Calculated properties

monoclinic ZrO$_{2}$ (space group P2$_{1}$/c, monoclinic), Si$_\text{Zr}$–Ca$_\text{Zr}$ pair, charge -1, spin 1/2, about C1 symmetry, nucleus: Zr with 7 O at 2.07 to 2.28 Å, 2.18 Å from the atom with the most spin by HSE06 (remark: this charge is never the stable one) → e²qQ/h (⁹¹Zr) 13.8 MHz, nuclear quadrupole coupling asymmetry η 0.59, site spin magnetisation (Voronoi-cell integration) -0.001 electrons, integrated s spin density inside the atomic PAW sphere -0.001 electrons, d-projected spin magnetization within the atom's PAW sphere -0.002 electrons
otherwise clean Si(001)-2×1, band of the Si-Cl stretch of Cl bonded to Si (one mode per cell) at the reacting site before the step Cl* + H* → HCl(g) (at neighbouring atoms of two dimers in one row (Si-Cl and C-H)), 2.4 nm² cell by r²SCAN+rVV10 → avg. bond length (stretching bonds) 2.092 angstrom, interatomic force constant along the bond axis, from the Cartesian Hessian 12.5 eV/Å²
wurtzite GaN (space group P63mc), B on Ga's site next to O on N's site, charge +1, Cs symmetry, local vibrational mode: the 10th highest of 10, in a phonon gap by r2SCAN → fraction of the mode's kinetic energy localized on the defect's O atom 0.38, maximum kinetic energy distribution (KED) fraction among the 3 gallium atoms 1.93 Å from the defect's oxygen 0.10, fraction of the mode's kinetic energy on a Ga atom 1.93 Å from the defect's O atom (2nd largest fraction among 3 such atoms) 0.09, mode KE fraction on one Ga at 1.93 Å from defect O (3rd highest of 3 values) 0.09, polar angle θ of the displacement relative to c (defect O) 71 degrees
reaction Ru(chd)(CO)3(g) + 1/3 O3(g) → Ru(s) + C6H6(g) + 3 CO(g) + H2O(g), chd: 1,3-cyclohexadiene by ωB97M(2) with measured sublimation enthalpies (remark: the same calculation in ωB97M-V missed its lab check) → reaction enthalpy at 298 K -1.07 eV
m-HfO$_{2}$, Nb$_\text{Hf}$–C$_\text{O}$ pair, charge -2, spin 1/2, on the O site with 4 Hf at a mean 2.20 Å, about C1 symmetry, nucleus: O with 2 Hf at 2.03 to 2.09 Å and 1 Nb at 2.10 Å, 2.1 Å from the atom with the most spin by r²SCAN on HSE06 geometries (remark: in a test radical the isotropic part was over 25% off the all-electron value) → isotropic part of the ¹⁷O hyperfine tensor -0.42 MHz, ¹⁷O dipolar hyperfine coupling T (A∥ = a$_{iso}$ + 2T) -2.56 MHz
zincblende SiGe, vanadium interstitial, an ordered alloy, charge +2, spin 3/2, about Td symmetry, nucleus: V with 4 Si at 2.51 Å and 6 Ge at 2.81 to 2.82 Å, part of the defect and with the most spin by HSE06 → site spin magnetisation (Voronoi-cell integration) 2.487 electrons, integrated s spin density inside the atomic PAW sphere 0.020 electrons, p-orbital spin population in the atom's PAW sphere 0.022 electrons, d-projected spin magnetization within the atom's PAW sphere 2.257 electrons
SiF$_{2}$I$_{2}$(ads) → SiF$_{2}$I(ads) + I(ads) on CoSi$_{2}$(110) with mixed Co/Si termination by rev-vdW-DF2 → breaking Si-I bond distance at the TS 2.54 angstrom, absolute value of the transition-state imaginary frequency, frozen slab 74 cm-1, net atomic Bader charges summed over the adsorbate in the transition state 0.01 e, change in forward activation energy on including zero-point energy -0.01 eV
the aqueous cleavage of the Si-C bond of SiF3-C2H5 (a cluster model of a low-k film, as made or after a plasma) by water, 3 further explicit waters, in pure water, associative path by PBE0-D3(BJ)/SMD//B3LYP-D4 (remark: this method missed its lab check) → ΔG of the reactant complex vs. separated reactants (25 °C) 23.8 kJ/mol, ΔG(INT) vs. separated reactants (adduct, 25 °C) 35.6 kJ/mol, G(TS2) − ΣG(isolated reactants) for Si–C breaking with 2 H transfers at 25 °C 144.0 kJ/mol, product-complex free energy at 25 °C, referenced to the free reactants -63.3 kJ/mol
amorphous In-Ga-Zn oxide (In:Ga:Zn = 10:1:1), O atom (bonded to 3 In; 2.84 Å from the defect) at an O vacancy (charge +2; the missing O was bonded to 4 In; nearest metals In at 2.1 Å, In at 2.4 Å, In at 2.4 Å, In at 2.7 Å and In at 3.6 Å) by LAK on r²SCAN geometries (remark: such values missed their lab check; a learned potential made the glass) → C_Q(¹⁷O) 3.97 MHz
α-cristobalite SiO$_{2}$(101) surface with 4.9 single silanol groups per nm², band of the bend of CH bonded to two C and Hf (the 6th highest in wavenumber of 6 such; 6 modes per cell) at the reacting site after the step O-H* + HfCp2Cl2 → O-Hf(C5H5)2Cl* + HCl, 1.6 nm² supercell by PBEsol (remark: such values missed their lab check in r2SCAN+rVV10; the product may have lower forms) → harmonic vibrational frequency (intensity-weighted average) 813 cm-1
amorphous In-Ga-Zn oxide (In:Ga:Zn = 2:3:1), O atom (of a hydroxyl; neighbours In at 2.23 Å (which has 6 O), In at 2.26 Å (5 O), In at 2.40 Å (6 O); H at 0.984 Å; 0.98 Å from the defect) at interstitial H (charge +1; as a hydroxyl; nearest metals Ga at 2.5 Å, In at 2.6 Å, In at 2.6 Å, In at 2.8 Å and Zn at 3.2 Å) by r²SCAN with half a core hole (remark: such values missed their lab check; a learned potential made the glass; includes a lasting rearrangement of the glass) → O K-edge NEXAFS onset shift referenced to the same atom without the defect 2.45 eV, O K-edge XAS spectral centroid relative to that of the same atom in the absence of the defect 1.07 eV
initially bare cubic TaN(100), after adsorbing 1.3 H per nm², reaction 1/2 H2(g) → H(surface), 0.77 nm² cell by r²SCAN+rVV10 (remark: not checked against measurements; the starting surface has a lower form) → mean energy of reaction for building up this coverage from zero -0.48 eV
•N=Si2 center near the Si$_{3}$N$_{4}$ interface with polar GaN surfaces, 2.4 Å into the amorphous Si3N4 from interface 2, the N face, (000-1), of GaN against Si3N4, total charge +1, reaction: N-H + H on an anion → bare N + H2 by HISS (remark: one path at one site in one model; the atom ends bonded to another, not bare; HSE06 and r2SCAN have different tops; not checked against measurements) → energy of the transition state relative to the final state 1.26 eV
amorphous indium gallium zinc oxide with an atomic ratio of In:Ga:Zn = 3:2:1, Ga atom (with a share of the trapped electrons; neighbours O at 1.89, 1.90 and 1.90 Å; nearest metal Zn at 2.65 Å; 2.68 Å from the defect) at interstitial H (charge -1; as a hydroxyl; nearest metals In at 2.6 Å, In at 2.6 Å, Ga at 2.7 Å, In at 2.7 Å and Ga at 3.0 Å) by LAK on r²SCAN geometries (remark: such values missed their lab check; a learned potential made the glass; it may ionize in a larger cell; metals trap two of the electrons, and in HSE06 such forms are almost never as stable as charge +1) → ⁷¹Ga quadrupolar coupling constant C_Q -10.1 MHz, asymmetry parameter of the nuclear quadrupole interaction 0.10
Os (space group P63/mmc), cleavage on the (10-10) plane, cut between atomic planes 1.58 Å apart by r2SCAN (remark: r2SCAN probably overstates the clean faces' magnetism) → traction at a rigid opening displacement of 0.15 Å 30.5 GPa, traction at a rigid opening displacement of 0.3 Å 47.1 GPa, traction at a rigid opening displacement of 0.45 Å 54.2 GPa, traction at a rigid opening displacement of 0.56 Å 55.5 GPa, traction at a rigid opening displacement of 0.6 Å 55.3 GPa, traction at a rigid opening displacement of 0.8 Å 50.7 GPa
wurtzite AlN, Sb$_\text{N}$ center, charge -1, spin 1/2, about Cs symmetry, nucleus: Sb with 4 Al at 2.36 to 2.41 Å, part of the defect, 2.41 Å from the atom with the most spin by PBEsol on HSE06 geometries → site spin magnetisation (Voronoi-cell integration) 0.000 electrons
theta-Al2O3 (space group C2/m), N on O's site next to a vacancy of Al, charge -2, spin 1, on the Al site with 4 O at a mean 1.77 Å and the O site with 3 Al at a mean 1.83 Å, about Cs symmetry, nucleus: Al with 4 O at 1.75 to 1.81 Å, 4.05 Å from the atom with the most spin by r²SCAN on HSE06 geometries (remark: the isotropic part lacks core polarization) → ²⁷Al isotropic hyperfine coupling constant 5.82 MHz, b(²⁷Al) = (A$_{∥}$ − A$_{iso}$)/2 0.79 MHz
clean GaAs(110) with adsorbed H$_{2}$O$_{2}$, molecularly adsorbed at 0.74 per nm² by r²SCAN+rVV10 (remark: this method missed its lab check; at best metastable, as a reacted form is lower in r2SCAN+rVV10) → ΔE$_{ads}$ (negative means binding) -0.92 eV
GaAl$_{3}$P$_{4}$ (space group P$\bar{4}$3m, cubic), Ce$_\text{Al}$ center, chemically ordered alloy by r²SCAN with HSE06 band edges (remark: such peaks were too low in GaN; not checked against measurements) → emission maximum assuming radiative electron capture by a center of charge +1 1.42 eV
MoI$_{4}$···SiCl$_{3}$ pre-reaction complex for gas-phase abstraction leading to MoI$_{3}$ + SiCl$_{3}$I, quartet state by ωB97X-D3(BJ) → interatomic distance R(Mo-I) for the bond cleaved during the reaction 2.54 angstrom, MBO(Mo–I) for the bond broken during the reaction 1.23, Si-I internuclear distance for the bond formed in going from reactants to products 3.25 angstrom, Mayer bond order (MBO) of the Si–I bond created during the reaction 0.12
the reaction Al(N(CH3)2)3* → Al(N(CH3)2)2* + N(CH3)2* on Al-terminated θ-CuAl2(001) precovered with 6.6 I per nm², 1.83 nm² cell by harmonic transition-state theory on RPBE//rev-vdW-DF2 (remark: the surface itself rearranges; only an estimate, as no saddle converged; may be too fast, as any rise to the separated fragments isn't counted; further bonds break past the saddle; the reactant is unbound in this method, so this means little) → log10 of the forward rate constant in s⁻¹ at 200 °C -31.4, log10 of the forward rate constant in s⁻¹ at 300 °C -23.5, log10 of the forward rate constant in s⁻¹ at 400 °C -18.0
formation of [B(H$_{3}$SiO$_{4}$)(OH)$_{3}$]⁻ from [B(H$_{3}$SiO$_{4}$)(OH)$_{2}$] and H$_{2}$O in aqueous solution with release of H⁺, ligand, in any protonation state: silicate by ωB97M-V/SMD//B3LYP-D4 with no outer waters and a literature proton hydration energy (remark: this method missed its lab check; the method's mean absolute error on like measurements is 4.1 log units) → acid dissociation constant (pKa) at 25 °C 8.8, standard Gibbs free energy of reaction at 25 °C 50.4 kJ/mol
individual Al adatom at the Rh(111) B-step with triangular microfacets by transition-state theory on RPBE with PBEsol's prefactor (remark: the same calculation in r2SCAN+rVV10 missed its lab check on barriers) → hop frequency per pathway on the terrace at 25 °C 4.5e+09 s⁻¹, hop frequency per pathway on the terrace at 100 °C 1.7e+10 s⁻¹, hop frequency per pathway on the terrace at 250 °C 8.3e+10 s⁻¹, hop frequency per pathway on the terrace at 400 °C 2e+11 s⁻¹
amorphous gallium-zinc oxide (1:2 Ga:Zn), O atom (bonded to 1 Ga and 3 Zn; 3.75 Å from the defect) at an O vacancy (charge 0; the missing O was bonded to 1 Ga and 2 Zn; nearest metals Ga at 1.5 Å, Zn at 1.5 Å, Zn at 2.1 Å, Ga at 3.2 Å and Zn at 3.4 Å) by LAK on r²SCAN geometries (remark: such values missed their lab check; a learned potential made the glass) → C_Q(¹⁷O) 2.13 MHz
H$_{2}$ over fluorinated c-In$_{2}$O$_{3}$(111) (bixbyite, 3.4 F_br per nm²), molecularly adsorbed at 0.56 per nm² by r²SCAN+rVV10 (remark: not checked against measurements) → ΔE$_{ads}$ (negative means binding) -0.15 eV
Mo(110)/a-SiO$_{2}$/Mo(110) (+1.8 O/nm²), Mo atom (bonded to 1 F at 2.14 Å, 1 O at 2.22 Å and 8 Mo at 2.65 to 3.17 Å; bonded to the added F; in the electrode's outer plane) at interstitial F (1.7 Å into the amorphous SiO2 from the electrode's outer plane) in a stack by LAK ΔSCF on r²SCAN geometries (remark: atoms' shifts narrowly missed their lab check; one small model of the interface; the stack has a lower, rebuilt form) → Mo 3d5/2 XPS peak position in binding energy (E$_{F}$ = 0, calibrated to one measured peak) 228.26 eV, Mo 3d core-level shift relative to the mean binding energy inside the defect-free electrode 0.14 eV
isolated tin adatom on an unsupported phosphorene monolayer by dielectric-dependent range-separated hybrid r²SCAN (remark: such values missed their lab check) → donor level (+1/0) above E$_{v}$ 0.98 eV, donor level (+1/0) below E$_{c}$ 1.17 eV, vacuum-aligned ε(+1/0) -4.78 eV, acceptor level (0/-1) above E$_{v}$ 2.17 eV, acceptor level (0/-1) below E$_{c}$ -0.02 eV, vacuum-aligned ε(0/-1) -3.58 eV
amorphous In-Zn oxide (In:Zn = 1:1), O atom (bonded to 4 In; 3.73 Å from the defect) at interstitial H (charge -1; as a hydroxyl; nearest metals Zn at 2.6 Å, Zn at 2.6 Å, In at 2.7 Å, In at 2.7 Å and Zn at 3.0 Å) by HSE06 on r²SCAN geometries (remark: such values missed their lab check; a learned potential made the glass; it may ionize in a larger cell; metals trap two of the electrons, and in HSE06 such forms are almost never as stable as charge +1; includes a lasting rearrangement of the glass) → C_Q(¹⁷O) 1.30 MHz
amorphous indium gallium zinc oxide with an atomic ratio of In:Ga:Zn = 1:4:1, Zn atom (neighbours O at 1.90, 1.96, 1.98 and 2.10 Å; nearest metal Ga at 2.89 Å; 2.66 Å from the defect) at an O vacancy (charge +2; the missing O was bonded to 2 Ga and 1 Zn; nearest metals Ga at 1.6 Å, Ga at 2.4 Å, Zn at 2.7 Å, Ga at 3.0 Å and Ga at 3.5 Å) by r2SCAN (remark: not checked against measurements; a learned potential made the glass; includes a lasting rearrangement of the glass; without the cell's charged background, about 0.2 eV higher per unit of positive charge; with the core hole its sign may differ) → initial-state chemical shift of the Zn 1s binding energy from its mean in the defect-free film 0.69 eV, initial-state Zn 1s core-level binding energy shift relative to the same atom in the defect-free structure 1.01 eV
Ga$_{2}$O$_{3}$ (amorphous), O atom (neighbours Ga at 1.84 Å (which has 4 O), Ga at 1.86 Å (4 O), Ga at 1.89 Å (4 O); 3.93 Å from the defect) at an O vacancy holding one H (charge 0; as H on metal; the missing O was bonded to 3 Ga; nearest metals Ga at 1.5 Å, Ga at 2.0 Å, Ga at 3.0 Å, Ga at 3.2 Å and Ga at 3.3 Å) by HSE06 on r²SCAN geometries (remark: not checked against measurements; a learned potential made the glass; this form is never the stable one in HSE06) → oxygen-17 isotropic hyperfine coupling (HFC) -82.0 MHz, ¹⁷O hyperfine principal value (smallest in magnitude) -67.0 MHz, oxygen-17 principal hyperfine parameter A of intermediate magnitude -67.0 MHz, oxygen-17 principal hyperfine parameter A of largest magnitude -110 MHz
gaseous BMe2(Me-amd), name: (N,N'-dimethylacetamidinato)dimethylborane by binary-encounter-Bethe (BEB) theory on Hartree-Fock orbitals with an ωB97M-V threshold (remark: this method missed its lab check) → peak total electron-impact ionisation cross-section 21.8 Å²
gaseous GeCpMe3, name: (cyclopentadienyl)trimethylgermane by G0W0@ωB97X-D3(BJ)//ωB97X-D3(BJ) (remark: not checked against measurements) → binding energy of occupied level 14, counted from the highest, with levels of like energy grouped 22.0 eV, binding energy of occupied level 15, counted from the highest, with levels of like energy grouped 22.1 eV, binding energy of occupied level 16, counted from the highest, with levels of like energy grouped 22.9 eV, binding energy of occupied level 17, counted from the highest, with levels of like energy grouped 26.3 eV